Simulation summary

- orthorhombic Ti$_2$P$_2$TeSe [Imm2, no. 44]: PET-OMat-S (machine-learned potential) (remark: without LO-TO splitting) highest Γ-point phonon frequency 327 cm^-1
- rhombohedral Be$_3$Ba$_3$AsP$_2$H$_3$ [R3, no. 146]: r2SCAN+D3(BJ)-ATM calculated energy gap 1.7 eV
- orthorhombic SnPd$_4$ [Cmmm, no. 65]: TM D(E) averaged from about 0.2 eV below to about 0.2 eV above E$_F$ 0.519 states/eV per atom
- KInO2 [P63/mmc], -1% biaxial strain in the (11-20) plane: DSH calculated energy gap 5.2 eV
- rhombohedral PbSrF$_6$ [R$\bar{3}$, no. 148]: SevenNet-l3i5 (machine-learned potential) formation energy -2.7 eV atom⁻¹
- tetragonal CuRu [P4mm, no. 99]: DFT (PBEsol) formation energy 0.2 eV atom⁻¹
- orthorhombic Ag$_2$CaSiSe$_4$ [I222, no. 23]: HISS directional harmonic mean hole mass ⟨1/m$_h$*⟩⁻¹ 0.324 m_0, polycrystalline shear modulus in the Voigt-Reuss-Hill approximation 11.24 GPa, VRH Young's modulus 30.46 GPa, Poisson's ratio (Hill) 0.355, polycrystalline P-wave velocity 3.144 km/s, transverse sound velocity v$_t$ of the polycrystalline aggregate 1.492 km/s
- cubic AlTl$_2$KF$_6$ [Fm$\bar{3}$m, no. 225]: DD-RSH-CAM+SOC calculated minimum direct energy gap 7.760 eV